| Compound | Case | Theory | Remark | Onset of the O K-edge absorption (where the cross-section reaches 0.25 Mb) [eV] | Centroid of the O K-edge absorption (over 528 to 548 eV) [eV] | Peak energy of the O K-edge absorption (1st of 4 peaks) [eV] | Peak energy of the O K-edge absorption (2nd of 4 peaks) [eV] | Peak energy of the O K-edge absorption (3rd of 4 peaks) [eV] | Peak energy of the O K-edge absorption (4th of 4 peaks) [eV] |
|---|---|---|---|---|---|---|---|---|---|
| amorphous InGaZnO4 | O atom (neighbours Zn at 1.89 Å (which has 4 O), In at 2.22 Å (6 O), In at 2.23 Å (6 O), In at 2.27 Å (6 O)), defect-free, quenched sample 8, 1 eV broadening, energy scale calibrated to ZnO's measured peak | r2SCAN with a full core hole | such values missed their lab check; a learned potential made the glass | 532.01 | 538.07 | 534.0 | 538.1 | 540.9 | 545.7 |